First-principles data

1. In2GaN3 (space group P-3m1), at 5 GPa: r2SCAN lowest optical phonon at the zone centre (negative if imaginary) 110.3 cm⁻¹, mean lattice thermal conductivity at 300 K 6.981 W/(m K), lattice thermal conductivity across the c axis at 300 K 6.647 W/(m K), lattice thermal conductivity along the c axis at 300 K 7.649 W/(m K), mean lattice thermal conductivity at 300 K with a single isotope of each element 6.995 W/(m K)
2. OsMn₅V₄ (space group Cmmm): PET-OMat-S (machine-learned potential) formation energy -0.20 eV/atom
3. Hf₂CSn MAX phase: r2SCAN volume 17.3 Å³/atom
4. Ag₂Pt₆B (space group Fm3̄m): BEEF-vdW (remark: doubtful) density of states within about 0.2 eV of the Fermi level 0.895 states/eV per atom